DFT results

We ran r²SCAN+rVV10 on LiRa2PO2N2 [Cmc21] and found that its formation energy is -1.87 eV per atom.
When monoclinic W7Ti2N10 [#6] is calculated with r2SCAN, the formation energy is -0.73 eV per atom.